First-principles data

formula; system; theory; remark; shortest adsorbate-surface Si-Si bond length [Å]; length of the longest Cl-Si bond within the adsorbed species [Å]; adsorbate Si–H bond length [Å]
SiHCl₂/Si-terminated TaSi₂(101̄2) with an I precoverage of 6.5 nm⁻²; 1.53 nm² cell; rev-vdW-DF2; "the surface itself rearranges; the layer rearranges into a higher form than its reference, and a lower one may exist; an adsorbed state may be short-lived; the search may have missed a lower arrangement of the layer"; 2.49; 2.10; 1.50